First-principles data

initially bare cubic TaN(100), after adsorbing 1.3 O per nm², 0.77 nm² cell by r2SCAN+rVV10 (remark: a rebuilt layer, which a real surface needn't reach; from a provisional projection; the starting surface has a lower form) -> initial-state average ICOHP of the back bonds to N left unbroken, for surface Ta that gains 1 added O neighbours -3.91 eV, back-bond strength as mean ICOHP after modification, intact Ta–N bonds of surface Ta bonded to 1 added O -3.93 eV
restructured clean β-Si₃N₄(0001) after N-to-Cl exchange of 4.0 N nm⁻² at 3 Cl per N removed, 1.50 nm² supercell by r2SCAN+rVV10 (remark: a rebuilt layer, which a real surface needn't reach; from a provisional projection) -> initial-state average ICOHP of the back bonds to N left unbroken, for surface Si that gains 1 added Cl neighbours -8.17 eV, back-bond strength as mean ICOHP after modification, intact Si–N bonds of surface Si bonded to 1 added Cl -7.91 eV